DFT results

According to r2SCAN, substitutional Pb on the Si site at the 90° Shockley partial dislocation in elemental silicon (Si) (Fd-3m, cubic) (Burgers vector 1/6⟨112⟩, line along ⟨110⟩, glide plane (111), core structure: glide set, with the single-period reconstruction, one defect per 15.4 Å of line) (remark: this method missed its lab check) has a binding energy to the dislocation in charge state 0 (positive = attractive) of 0.60 eV.
At the HSE06 on r2SCAN geometries level, interstitial Ni at the perfect screw dislocation in GaAs (F-43m) (Burgers vector 1/2⟨110⟩, line along ⟨110⟩, core structure: glide set, reconstructed with a double period, one defect per 16.0 Å of line) (remark: the same calculation in r2SCAN missed its lab check in Si) shows a binding energy to the dislocation in charge state 0 (positive = attractive) of 1.16 eV.
According to HSE06 on r2SCAN geometries, interstitial B at the Si core of the vacancy-type Frank partial dislocation in carborundum (SiC) (P6_3mc, hexagonal) (4H polytype, b = 1/4[0001], line direction ⟨11-20⟩, fault plane (0001), lowest-energy core found, one defect every 12.3 Å along the line) (remark: the same calculation in r2SCAN missed its lab check in Si; the clean core has a lower form, which was corrected for) has a defect–dislocation interaction energy, attraction counted as positive, Fermi energy 0.59 eV above the valence band edge of 2.67 eV and a defect–dislocation interaction energy, attraction counted as positive, Fermi energy 2.27 eV above the valence band edge of 4.85 eV.